Relaxed structures from a DFT study of Ge on Si's site next to Hf on Si's site in Si3N4 (P63/m)

They can include metastable forms and reference structures, such as a clean host or a free molecule. Learned potentials proposed many of the starting structures, and made any amorphous part.

A periodic cell (GeHfN96Si70), relaxed in HSE06:
168
Lattice="0 -13.1593 0 11.3963 -6.5797 0 -3.7988 6.5797 11.6104" pbc="T T T"
N 5.143 -4.591 0.615
N 8.615 -15.326 0.731
Si 5.382 -14.681 0.722
Si 10.025 -14.318 0.738
N 5.2 -12.961 0.732
N 1.367 -11.186 0.716
Si -0.219 -10.491 0.723
Si 7.374 -10.482 0.748
N -0.002 -8.781 0.726
N 4.817 -8.757 0.71
N 7.593 -8.768 0.721
Si 1.586 -8.104 0.714
Si 9.186 -8.093 0.727
Si 6.213 -7.727 0.676
N 1.396 -6.382 0.708
N 9.001 -6.369 0.727
Si 3.557 -3.897 0.681
N 1.017 -2.173 0.715
N 3.79 -2.187 0.718
Si 2.412 -1.149 0.72
N 8.953 -11.193 0.768
Si 5.98 -5.016 2.048
N 6.19 -6.731 2.075
N 2.687 -4.355 2.11
N 10.375 -17.559 2.182
Si 7.809 -15.807 2.182
N 6.219 -15.121 2.174
N 2.369 -13.356 2.165
N 10.027 -13.358 2.176
Si 5.185 -12.021 2.185
Si 2.216 -11.636 2.154
Si 9.8 -11.646 2.198
N 3.807 -10.984 2.152
N 6.579 -10.996 2.197
Si 4.001 -9.27 2.155
N 2.425 -8.553 2.161
N 10.045 -8.538 2.164
Si 1.346 -5.432 2.154
Si 8.966 -5.418 2.178
N -0.021 -4.387 2.182
N 7.586 -4.365 2.175
Si 0.219 -2.68 2.165
N 5.045 -4.514 3.355
Si 3.498 -3.854 3.548
N 8.618 -15.246 3.614
Si 5.37 -14.7 3.622
Si 10.055 -14.29 3.63
N 5.225 -12.972 3.643
N 1.41 -11.161 3.601
Si -0.173 -10.479 3.611
Si 7.406 -10.52 3.641
N 0.02 -8.765 3.626
N 4.771 -8.806 3.614
N 7.68 -8.831 3.611
Si 1.613 -8.095 3.623
Si 9.227 -8.103 3.621
Ge 6.238 -7.735 3.605
N 1.43 -6.369 3.619
N 9.016 -6.38 3.624
N 1.019 -2.18 3.622
N 3.762 -2.155 3.623
Si 2.39 -1.124 3.62
N 8.977 -11.231 3.653
Si 7.89 -15.764 5.082
Si 5.187 -12.013 5.084
Si 2.213 -11.621 5.063
N 3.809 -10.979 5.084
N 6.582 -10.989 5.088
Si 4.013 -9.265 5.089
N 2.438 -8.541 5.085
N -1.36 -6.78 5.092
Si 1.403 -5.428 5.079
Si 9.088 -5.427 5.074
Si -1.569 -5.065 5.095
Hf 5.953 -4.857 5.09
N 0.021 -4.388 5.082
N 2.815 -4.402 5.078
N 7.849 -4.286 5.078
Si 0.219 -2.676 5.077
N 6.193 -2.1 5.081
N -1.355 -1.966 5.082
N 2.35 -0.182 5.066
N -0.895 2.133 5.067
N 6.189 -6.829 5.158
N 5.229 -12.973 6.525
N 1.407 -11.161 6.522
N 8.97 -11.201 6.531
Si -0.176 -10.479 6.525
Si 7.391 -10.492 6.537
N 0.017 -8.765 6.539
N 4.821 -8.777 6.549
Si 1.607 -8.092 6.537
Si 9.194 -8.099 6.53
Si -1.346 -7.711 6.55
N 1.424 -6.367 6.54
N 9.033 -6.375 6.522
N 1.019 -2.178 6.528
N 3.761 -2.152 6.522
Si 5.371 -1.543 6.541
Si 2.39 -1.122 6.514
N 8.616 -15.253 6.555
N 7.609 -8.782 6.557
Si 6.219 -7.756 6.58
Si 3.492 -3.848 6.608
N 5.042 -4.494 6.813
Si 5.189 -12.02 7.98
N 3.813 -10.977 7.987
N 6.582 -10.994 7.984
Si 4.014 -9.262 7.997
N 2.435 -8.547 7.992
N -1.383 -6.772 7.999
N 6.181 -6.78 8.021
Si 1.338 -5.428 8.003
Si -1.607 -5.057 7.99
N -0.028 -4.384 7.98
N 2.681 -4.355 8.042
N 7.577 -4.381 7.984
Si 0.207 -2.676 7.979
Si 7.804 -2.659 7.984
N -1.373 -1.969 7.981
N 6.219 -1.963 7.989
N 2.376 -0.194 7.965
Si -2.429 1.159 7.966
Si 2.221 1.528 7.961
N -1.028 2.186 7.953
Si 5.975 -5.05 8.098
Si 7.375 -10.484 9.438
N -0.003 -8.773 9.432
N 4.82 -8.76 9.448
N 7.593 -8.773 9.444
Si 1.589 -8.101 9.438
Si -1.378 -7.731 9.439
N 1.395 -6.38 9.447
N -2.442 -4.612 9.436
N 1.01 -2.168 9.424
N 3.792 -2.194 9.426
Si -2.213 -1.517 9.426
Si 5.382 -1.522 9.438
Si 2.413 -1.155 9.404
N -2.402 0.207 9.416
N 5.203 0.2 9.434
N 1.365 1.981 9.386
Si -0.223 2.676 9.406
N -2.785 4.411 9.434
Si 6.216 -7.733 9.461
N 5.139 -4.62 9.533
Si 3.56 -3.905 9.468
N 2.387 -0.202 10.839
Si 2.199 1.521 10.82
N -1.043 2.179 10.845
Si 5.169 -12.008 10.882
N 3.79 -10.968 10.877
N 6.567 -10.986 10.886
Si 4.007 -9.253 10.893
N 2.426 -8.546 10.887
N -1.413 -6.78 10.885
N 6.194 -6.786 10.91
Si 1.365 -5.427 10.897
Si -1.599 -5.058 10.879
Si 5.995 -5.066 10.945
N -0.011 -4.386 10.875
N 2.755 -4.398 10.918
N 7.584 -4.387 10.895
Si 0.207 -2.672 10.872
Si 7.802 -2.672 10.883
N -1.376 -1.967 10.875
N 6.219 -1.967 10.886
Si -2.435 1.151 10.868

A periodic cell (GeHfN96Si70, charge -2), relaxed in HSE06:
168
Lattice="0 -13.1593 0 11.3963 -6.5797 0 -3.7988 6.5797 11.6104" pbc="T T T"
N 8.626 -15.32 0.719
Si 5.389 -14.687 0.729
Si 10.028 -14.302 0.697
N 5.192 -12.963 0.731
N 1.366 -11.194 0.72
N 8.947 -11.211 0.726
Si -0.214 -10.481 0.724
Si 7.37 -10.486 0.744
N 0.006 -8.771 0.718
N 7.592 -8.771 0.734
N 4.81 -8.732 0.734
Si 1.591 -8.085 0.725
Si 9.181 -8.104 0.721
N 1.396 -6.365 0.721
N 9.015 -6.377 0.725
N 5.176 -4.616 0.75
Si 3.593 -3.925 0.749
N 1.009 -2.176 0.707
N 3.8 -2.201 0.721
Si 2.419 -1.168 0.721
Si 6.219 -7.713 0.759
N 10.031 -13.353 2.147
N 10.386 -17.554 2.179
Si 7.813 -15.829 2.172
N 6.234 -15.115 2.171
N 2.383 -13.367 2.166
Si 5.183 -12.025 2.188
Si 2.227 -11.645 2.157
Si 9.802 -11.638 2.158
N 3.812 -10.972 2.155
N 6.577 -11.001 2.197
Si 4.017 -9.254 2.176
N 10.021 -8.566 2.16
N 2.434 -8.538 2.175
N 6.212 -6.782 2.211
Si 1.379 -5.41 2.175
Si 8.969 -5.416 2.173
N -0.009 -4.382 2.172
N 2.746 -4.378 2.179
N 7.603 -4.377 2.169
Si 0.211 -2.674 2.164
Si 5.974 -5.036 2.29
N 8.624 -15.247 3.59
Si 5.377 -14.731 3.634
Si 10.051 -14.294 3.598
N 5.204 -12.985 3.63
N 1.42 -11.166 3.601
N 8.969 -11.219 3.624
Si -0.157 -10.476 3.606
Si 7.395 -10.499 3.632
N 0.026 -8.764 3.613
N 4.821 -8.78 3.625
N 7.615 -8.797 3.606
Si 1.61 -8.079 3.63
Si 9.193 -8.109 3.614
N 1.413 -6.362 3.633
N 9.076 -6.384 3.605
N 5.155 -4.564 3.638
Si 3.633 -3.933 3.65
N 3.776 -2.184 3.635
N 0.993 -2.148 3.615
Si 2.412 -1.156 3.624
Si 6.226 -7.739 3.661
Si 9.123 -5.398 5.025
N 7.857 -4.292 4.995
Si 7.862 -15.777 5.051
Si 5.18 -12.031 5.071
Si 2.217 -11.635 5.069
N 3.806 -10.99 5.053
N 6.587 -11.02 5.078
Si 4.007 -9.279 5.066
N 2.441 -8.533 5.086
N -1.345 -6.788 5.06
Si 1.366 -5.403 5.081
Si -1.586 -5.083 5.067
N -0.024 -4.38 5.084
N 2.663 -4.295 5.069
Si 0.214 -2.672 5.07
N -1.371 -1.971 5.073
N 6.234 -1.985 5.094
N 2.348 -0.19 5.07
N -0.85 2.127 5.076
N 6.242 -6.99 5.158
Hf 6.532 -5.227 6.215
N 8.609 -15.234 6.522
N 5.2 -12.957 6.532
N 8.963 -11.288 6.523
N 1.436 -11.158 6.539
Si 7.407 -10.579 6.533
Si -0.144 -10.478 6.542
N 4.798 -8.881 6.543
N 0.02 -8.762 6.53
Si 1.607 -8.082 6.543
Si 9.191 -8.109 6.52
Si 6.235 -7.961 6.525
Si -1.358 -7.721 6.525
N 8.975 -6.366 6.494
N 1.003 -2.155 6.528
N 3.766 -2.129 6.531
Si 5.383 -1.527 6.534
Si 2.389 -1.111 6.531
N 7.661 -8.895 6.563
N 1.414 -6.352 6.551
Si 3.405 -3.808 6.562
N 4.77 -4.701 6.778
N 7.684 -4.358 7.841
N 6.231 -6.9 7.892
Si 5.177 -12.026 7.99
N 3.804 -10.993 8.019
N 6.585 -11.024 7.988
Si 3.997 -9.285 8.008
N 2.402 -8.599 7.996
N -1.368 -6.795 7.993
Si 1.318 -5.403 8.013
Si -1.611 -5.09 7.986
N -0.06 -4.375 7.985
Si 0.215 -2.669 7.987
Si 7.807 -2.688 7.955
N 6.223 -1.954 7.98
N -1.358 -1.94 7.974
N 2.348 -0.186 7.993
Si -2.395 1.194 7.969
Si 2.213 1.531 8.009
N -0.933 2.135 7.978
Ge 4.4 -6.006 8.132
N 2.56 -4.209 8.065
Si 7.383 -10.5 9.434
N 0 -8.781 9.446
N 4.853 -8.79 9.434
N 7.634 -8.796 9.439
Si 1.585 -8.097 9.442
Si 6.271 -7.755 9.395
Si -1.382 -7.75 9.436
N -2.449 -4.647 9.43
N 0.991 -2.136 9.448
Si -2.19 -1.501 9.428
Si 5.384 -1.527 9.426
N -2.384 0.217 9.418
N 5.209 0.2 9.442
N -2.789 4.406 9.423
N 1.371 -6.37 9.455
N 4.943 -4.687 9.535
Si 3.491 -3.823 9.506
N 3.774 -2.137 9.454
Si 2.392 -1.117 9.453
N 1.391 1.979 9.465
Si -0.196 2.66 9.452
N 6.211 -6.797 10.845
Si 5.941 -5.07 10.826
N 7.555 -4.391 10.848
Si 5.174 -12.009 10.889
N 3.806 -10.962 10.897
N 6.577 -10.988 10.887
Si 4.025 -9.25 10.886
N 2.44 -8.537 10.884
N -1.412 -6.792 10.885
Si 1.338 -5.415 10.908
Si -1.611 -5.073 10.88
N -0.039 -4.378 10.881
Si 0.209 -2.664 10.897
Si 7.793 -2.684 10.865
N -1.372 -1.955 10.888
N 6.212 -1.976 10.878
N 2.387 -0.19 10.91
Si -2.448 1.163 10.872
Si 2.211 1.531 10.929
N -1.03 2.172 10.891
N 2.656 -4.315 10.952

A periodic cell (GeHfN96Si70), relaxed in DD-r2SCAN (24.8% exact exchange):
168
Lattice="0 -13.1054 0 11.3496 -6.5527 0 -3.7832 6.5527 11.5686" pbc="T T T"
N 5.124 -4.576 0.615
N 8.578 -15.267 0.731
Si 5.36 -14.621 0.722
Si 9.982 -14.263 0.737
N 5.179 -12.907 0.732
N 1.364 -11.144 0.715
Si -0.215 -10.45 0.723
Si 7.347 -10.442 0.747
N -0.001 -8.747 0.726
N 4.795 -8.724 0.71
N 7.562 -8.734 0.721
Si 1.579 -8.07 0.714
Si 9.148 -8.06 0.726
Si 6.186 -7.7 0.677
N 1.391 -6.355 0.708
N 8.964 -6.342 0.726
Si 3.546 -3.883 0.68
N 1.011 -2.167 0.715
N 3.775 -2.18 0.717
Si 2.4 -1.149 0.72
N 8.919 -11.151 0.767
Si 5.957 -5.001 2.043
Si 2.208 -11.592 2.149
N 3.791 -10.941 2.147
Si 3.982 -9.234 2.149
N 6.166 -6.71 2.072
Si 1.343 -5.409 2.149
N 2.679 -4.338 2.105
N 10.335 -17.488 2.176
Si 7.774 -15.744 2.176
N 6.191 -15.06 2.168
N 2.36 -13.306 2.159
N 9.986 -13.308 2.171
Si 5.165 -11.971 2.179
Si 9.761 -11.603 2.192
N 6.554 -10.952 2.191
N 2.414 -8.518 2.155
N 10.001 -8.505 2.158
Si 8.931 -5.395 2.172
N -0.02 -4.371 2.176
N 7.555 -4.35 2.168
Si 0.215 -2.67 2.16
N 5.026 -4.499 3.342
Si 3.487 -3.84 3.536
N 8.581 -15.187 3.603
Si 5.347 -14.639 3.611
Si 10.012 -14.235 3.618
N 5.204 -12.918 3.631
N 8.943 -11.187 3.641
N 1.407 -11.119 3.59
Si 7.378 -10.479 3.629
Si -0.17 -10.439 3.6
N 4.751 -8.772 3.603
N 7.648 -8.796 3.6
N 0.02 -8.731 3.615
Si 1.605 -8.061 3.612
Si 9.188 -8.069 3.611
Ge 6.211 -7.709 3.593
N 8.979 -6.353 3.613
N 1.425 -6.342 3.608
N 1.012 -2.173 3.612
N 3.746 -2.148 3.611
Si 2.378 -1.123 3.609
Si 2.206 -11.578 5.047
Si 7.855 -15.701 5.066
Si 5.167 -11.964 5.068
N 3.794 -10.936 5.068
N 6.557 -10.944 5.072
Si 3.995 -9.228 5.073
N 2.426 -8.507 5.069
N -1.354 -6.757 5.075
N 6.165 -6.809 5.14
Si 1.4 -5.406 5.063
Si 9.052 -5.405 5.058
Si -1.561 -5.049 5.079
Hf 5.928 -4.843 5.074
N 0.021 -4.372 5.066
N 2.807 -4.384 5.061
N 7.817 -4.271 5.062
Si 0.215 -2.667 5.061
N 6.165 -2.092 5.065
N -1.352 -1.96 5.066
N 2.341 -0.186 5.05
N -0.891 2.124 5.051
N 8.579 -15.194 6.533
N 5.208 -12.92 6.503
N 8.936 -11.158 6.51
N 1.404 -11.118 6.501
Si 7.364 -10.451 6.515
Si -0.172 -10.438 6.504
N 0.017 -8.731 6.517
N 4.8 -8.744 6.527
N 7.578 -8.748 6.535
Si 1.6 -8.058 6.516
Si 9.155 -8.066 6.509
Si -1.342 -7.684 6.528
N 1.418 -6.34 6.519
N 8.996 -6.349 6.501
N 1.012 -2.172 6.506
N 3.745 -2.145 6.501
Si 5.348 -1.535 6.519
Si 2.378 -1.121 6.493
Si 6.193 -7.729 6.557
Si 3.482 -3.835 6.587
N 5.023 -4.48 6.792
N 2.367 -0.197 7.939
Si -2.417 1.155 7.939
Si 2.213 1.517 7.935
N -1.021 2.176 7.927
Si 5.169 -11.97 7.954
N 3.797 -10.934 7.96
N 6.557 -10.949 7.957
Si 3.996 -9.226 7.97
N 2.423 -8.513 7.965
N 6.157 -6.757 7.994
N -1.377 -6.749 7.972
Si 1.335 -5.405 7.976
Si -1.599 -5.041 7.963
N -0.028 -4.368 7.953
N 7.547 -4.365 7.958
N 2.673 -4.338 8.015
Si 0.203 -2.667 7.952
Si 7.769 -2.65 7.958
N -1.37 -1.962 7.954
N 6.191 -1.956 7.962
Si 5.952 -5.035 8.071
Si 7.348 -10.444 9.406
N -0.002 -8.739 9.4
N 4.798 -8.727 9.416
N 7.563 -8.739 9.412
Si 1.582 -8.067 9.406
Si -1.374 -7.703 9.407
Si 6.189 -7.706 9.429
N 1.389 -6.353 9.415
N -2.429 -4.596 9.404
Si 3.549 -3.892 9.437
N 1.004 -2.163 9.392
N 3.776 -2.187 9.394
Si -2.205 -1.51 9.394
Si 5.359 -1.515 9.406
Si 2.401 -1.155 9.373
N -2.392 0.207 9.385
N 5.182 0.2 9.402
N 1.362 1.969 9.355
Si -0.218 2.662 9.374
N -2.775 4.39 9.402
N 5.12 -4.605 9.501
Si 5.15 -11.958 10.845
N 3.775 -10.925 10.839
N 6.543 -10.942 10.849
N 2.414 -8.512 10.85
N -1.407 -6.757 10.847
Si -1.592 -5.042 10.842
N -0.011 -4.37 10.838
Si 0.203 -2.662 10.835
Si 7.767 -2.663 10.846
N -1.373 -1.96 10.838
N 6.192 -1.96 10.849
N 2.378 -0.206 10.803
Si -2.423 1.147 10.831
Si 2.191 1.51 10.783
N -1.036 2.17 10.808
Si 3.988 -9.217 10.856
N 6.169 -6.763 10.873
Si 1.361 -5.405 10.86
Si 5.972 -5.05 10.907
N 2.747 -4.38 10.88
N 7.553 -4.371 10.858

A periodic cell (GeHfN96Si70, charge -2), relaxed in DD-r2SCAN (24.8% exact exchange):
168
Lattice="0 -13.1054 0 11.3496 -6.5527 0 -3.7832 6.5527 11.5686" pbc="T T T"
N 8.586 -15.257 0.717
Si 5.363 -14.623 0.727
Si 9.982 -14.244 0.695
N 5.168 -12.906 0.729
N 8.911 -11.164 0.723
N 1.36 -11.148 0.719
Si -0.212 -10.437 0.722
Si 7.34 -10.442 0.742
N 0.004 -8.733 0.716
N 4.786 -8.697 0.732
N 7.558 -8.733 0.732
Si 9.14 -8.067 0.719
Si 1.581 -8.047 0.724
N 1.388 -6.335 0.72
N 8.976 -6.346 0.723
Si 3.579 -3.908 0.749
N 1 -2.167 0.706
N 3.781 -2.19 0.719
Si 2.404 -1.164 0.719
Si 6.189 -7.683 0.757
N 5.154 -4.597 0.751
N 9.988 -13.298 2.139
Si 9.762 -11.591 2.15
N 3.793 -10.926 2.149
N 10.344 -17.478 2.173
Si 7.776 -15.761 2.164
N 6.203 -15.051 2.164
N 2.371 -13.314 2.159
Si 5.161 -11.972 2.18
Si 2.216 -11.599 2.151
N 6.549 -10.953 2.189
Si 3.995 -9.214 2.17
N 2.419 -8.5 2.169
N 9.975 -8.528 2.154
N 6.184 -6.757 2.204
Si 1.374 -5.383 2.169
Si 8.933 -5.39 2.166
N -0.01 -4.362 2.165
N 2.737 -4.358 2.175
N 7.571 -4.357 2.163
Si 0.205 -2.66 2.157
Si 5.951 -5.018 2.286
N 8.584 -15.18 3.577
Si 5.352 -14.665 3.622
Si 10.007 -14.235 3.586
N 5.181 -12.927 3.618
N 8.933 -11.173 3.611
N 1.415 -11.119 3.59
Si 7.365 -10.456 3.619
Si -0.155 -10.431 3.595
N 7.581 -8.76 3.594
N 0.023 -8.726 3.602
N 4.797 -8.745 3.613
Si 9.152 -8.072 3.601
Si 1.6 -8.041 3.619
Si 6.195 -7.709 3.648
N 9.036 -6.354 3.593
N 1.404 -6.332 3.622
N 5.135 -4.55 3.632
Si 3.619 -3.917 3.642
N 3.759 -2.174 3.624
N 0.985 -2.139 3.604
Si 2.398 -1.152 3.612
Si 7.826 -15.707 5.032
N 3.788 -10.943 5.037
N -1.342 -6.759 5.043
Si 9.087 -5.373 5.007
Si -1.581 -5.062 5.049
N 7.83 -4.268 4.974
Si 5.157 -11.977 5.055
Si 2.207 -11.587 5.053
N 6.559 -10.972 5.06
Si 3.986 -9.239 5.051
N 2.427 -8.495 5.07
N 6.213 -6.965 5.139
Si 1.359 -5.377 5.065
N -0.026 -4.36 5.067
N 2.652 -4.276 5.055
Si 0.206 -2.658 5.053
N -1.371 -1.96 5.055
N 6.203 -1.977 5.077
N 2.336 -0.19 5.052
N -0.846 2.121 5.058
Hf 6.5 -5.199 6.176
N 8.569 -15.169 6.499
N 5.176 -12.901 6.509
N 8.926 -11.239 6.5
N 1.429 -11.112 6.518
Si 7.376 -10.534 6.511
Si -0.144 -10.434 6.52
N 7.625 -8.856 6.541
N 4.774 -8.845 6.521
N 0.017 -8.725 6.508
Si 9.148 -8.072 6.497
Si 1.597 -8.045 6.521
Si 6.204 -7.927 6.504
Si -1.356 -7.689 6.502
N 1.403 -6.322 6.529
N 8.933 -6.336 6.469
Si 3.39 -3.79 6.542
N 0.992 -2.144 6.506
N 3.746 -2.117 6.509
Si 5.356 -1.517 6.511
Si 2.373 -1.106 6.509
N 4.75 -4.677 6.759
N 7.648 -4.337 7.808
N 6.201 -6.872 7.867
Si 7.768 -2.674 7.927
N -1.36 -1.928 7.947
Si -2.391 1.192 7.94
Si 5.155 -11.974 7.962
N 6.557 -10.976 7.96
N 3.786 -10.947 7.991
Si 3.975 -9.247 7.98
N 2.386 -8.562 7.968
N -1.366 -6.767 7.965
Si 1.311 -5.376 7.986
Si -1.606 -5.07 7.958
N -0.063 -4.353 7.957
N 2.548 -4.189 8.037
Si 0.206 -2.654 7.96
N 6.191 -1.943 7.952
N 2.336 -0.186 7.966
Si 2.202 1.524 7.982
N -0.933 2.129 7.951
Ge 4.395 -5.974 8.105
Si 7.353 -10.456 9.401
N 4.829 -8.757 9.401
N 7.6 -8.759 9.406
N -0.004 -8.744 9.413
Si 1.575 -8.059 9.408
Si -1.381 -7.718 9.402
Si 6.24 -7.726 9.363
N 1.359 -6.339 9.421
N -2.44 -4.626 9.398
N 0.981 -2.127 9.415
N 3.755 -2.126 9.422
Si -2.186 -1.491 9.395
Si 5.357 -1.516 9.393
Si 2.377 -1.113 9.42
N -2.379 0.221 9.385
N 5.184 0.203 9.41
N 1.384 1.971 9.433
Si -0.196 2.65 9.419
N -2.783 4.389 9.39
N 4.924 -4.664 9.5
Si 3.476 -3.805 9.471
N 6.55 -10.94 10.85
Si 4.003 -9.211 10.848
N 2.425 -8.499 10.845
N -1.41 -6.765 10.846
N 6.182 -6.771 10.806
Si -1.606 -5.052 10.842
Si 5.917 -5.049 10.786
N -0.041 -4.358 10.843
N 7.523 -4.371 10.81
Si 7.755 -2.671 10.827
N 6.181 -1.965 10.84
N -1.372 -1.943 10.85
Si -2.438 1.162 10.834
Si 5.152 -11.956 10.85
N 3.787 -10.915 10.86
Si 1.332 -5.389 10.869
N 2.648 -4.298 10.912
Si 0.201 -2.65 10.858
N 2.373 -0.19 10.872
Si 2.2 1.524 10.892
N -1.025 2.165 10.854

A periodic cell (GeHfN96Si70), relaxed in r2SCAN:
168
Lattice="0 -13.173 0 11.4081 -6.5865 0 -3.8027 6.5865 11.6245" pbc="T T T"
N 5.151 -4.599 0.619
N 8.622 -15.344 0.734
Si 5.387 -14.696 0.725
Si 10.033 -14.336 0.741
N 5.206 -12.974 0.735
N 1.37 -11.201 0.719
Si -0.216 -10.504 0.726
N -0.001 -8.792 0.729
N 4.82 -8.769 0.713
N 7.601 -8.779 0.725
Si 1.587 -8.111 0.718
Si 9.195 -8.101 0.729
Si 6.218 -7.74 0.679
N 1.399 -6.388 0.711
N 9.011 -6.375 0.729
Si 3.565 -3.903 0.684
N 1.016 -2.178 0.719
N 3.794 -2.191 0.721
Si 2.412 -1.155 0.723
N 8.965 -11.208 0.771
Si 7.385 -10.496 0.751
N 6.196 -6.742 2.079
Si 5.989 -5.026 2.055
N 2.694 -4.362 2.116
N 10.388 -17.579 2.186
Si 7.814 -15.825 2.187
N 6.224 -15.137 2.179
N 2.371 -13.374 2.17
N 10.036 -13.377 2.181
Si 5.191 -12.032 2.189
Si 2.219 -11.652 2.159
Si 9.811 -11.663 2.203
N 3.81 -10.997 2.158
N 6.588 -11.009 2.201
Si 4.002 -9.281 2.159
N 2.426 -8.562 2.166
N 10.054 -8.548 2.169
Si 1.351 -5.437 2.159
Si 8.978 -5.423 2.182
N -0.02 -4.393 2.187
N 7.595 -4.372 2.179
Si 0.216 -2.683 2.17
N 5.054 -4.522 3.362
N 8.625 -15.266 3.621
Si 5.375 -14.713 3.629
Si 10.063 -14.309 3.636
N 5.23 -12.984 3.649
N 1.412 -11.177 3.608
Si -0.171 -10.493 3.618
Si 7.416 -10.534 3.647
N 0.02 -8.777 3.633
N 4.775 -8.819 3.621
N 7.689 -8.843 3.619
Si 1.614 -8.103 3.63
Si 9.236 -8.11 3.628
Ge 6.244 -7.748 3.61
N 1.433 -6.375 3.625
N 9.025 -6.386 3.63
Si 3.507 -3.861 3.555
N 1.017 -2.184 3.629
N 3.766 -2.16 3.629
Si 2.391 -1.129 3.626
N 8.988 -11.245 3.659
Si 7.893 -15.783 5.091
Si 5.193 -12.025 5.093
Si 2.216 -11.638 5.072
N 3.813 -10.992 5.093
N 6.591 -11.002 5.096
Si 4.015 -9.276 5.098
N 2.439 -8.551 5.093
N -1.362 -6.791 5.1
Si 1.407 -5.434 5.087
Si 9.096 -5.432 5.082
Si -1.569 -5.075 5.103
Hf 5.958 -4.873 5.098
N 0.021 -4.395 5.09
N 2.821 -4.408 5.086
N 7.853 -4.294 5.087
Si 0.216 -2.68 5.085
N 6.198 -2.098 5.089
N -1.358 -1.968 5.091
N 2.353 -0.187 5.074
N -0.898 2.135 5.075
N 6.196 -6.842 5.167
N 5.234 -12.986 6.535
N 1.409 -11.176 6.532
N 8.981 -11.216 6.541
Si -0.174 -10.492 6.535
Si 7.402 -10.506 6.547
N 0.017 -8.776 6.549
Si 1.608 -8.1 6.547
Si 9.203 -8.107 6.54
N 9.042 -6.382 6.532
N 1.017 -2.182 6.538
N 3.765 -2.157 6.533
Si 2.391 -1.127 6.525
N 8.623 -15.273 6.564
N 4.824 -8.789 6.559
N 7.617 -8.794 6.566
Si 6.224 -7.77 6.59
Si -1.35 -7.724 6.559
N 1.426 -6.373 6.55
Si 3.502 -3.855 6.617
Si 5.376 -1.542 6.55
N 5.051 -4.503 6.822
Si 5.196 -12.031 7.992
N 3.816 -10.99 7.998
N 6.591 -11.006 7.996
Si 4.016 -9.273 8.009
N 2.436 -8.557 8.003
N -1.386 -6.783 8.011
N 6.188 -6.791 8.033
Si 1.343 -5.433 8.014
Si -1.607 -5.067 8.001
N -0.028 -4.39 7.991
N 7.587 -4.388 7.996
Si 0.204 -2.68 7.991
Si 7.809 -2.663 7.996
N -1.376 -1.972 7.993
N 6.224 -1.966 8
N 2.378 -0.198 7.977
Si -2.429 1.16 7.978
Si 2.224 1.525 7.973
N -1.026 2.186 7.965
Si 5.984 -5.061 8.107
N 2.689 -4.362 8.053
N -0.002 -8.784 9.445
N -2.442 -4.62 9.449
N 1.009 -2.174 9.437
N 3.796 -2.199 9.44
Si -2.216 -1.518 9.44
Si 2.413 -1.161 9.418
N -2.403 0.207 9.43
N 5.209 0.2 9.448
N 1.368 1.979 9.401
Si -0.219 2.676 9.42
N -2.79 4.413 9.448
Si 7.387 -10.498 9.451
N 4.823 -8.771 9.462
N 7.601 -8.784 9.457
Si 1.59 -8.109 9.451
Si -1.382 -7.743 9.453
Si 6.22 -7.745 9.475
N 1.397 -6.386 9.46
N 5.147 -4.629 9.545
Si 3.568 -3.912 9.482
Si 5.387 -1.523 9.451
Si 2.202 1.518 10.836
Si 5.177 -12.02 10.898
N 3.795 -10.981 10.892
N 6.577 -10.999 10.901
Si 4.009 -9.264 10.908
N 2.427 -8.556 10.902
N -1.415 -6.791 10.9
N 6.201 -6.797 10.926
Si 1.369 -5.433 10.912
Si -1.6 -5.068 10.894
N -0.011 -4.392 10.891
N 2.761 -4.404 10.932
N 7.592 -4.394 10.911
Si 0.204 -2.676 10.888
Si 7.807 -2.676 10.898
N -1.379 -1.97 10.89
N 6.224 -1.97 10.902
N 2.39 -0.206 10.855
Si -2.435 1.153 10.884
N -1.041 2.18 10.86
Si 6.003 -5.076 10.959
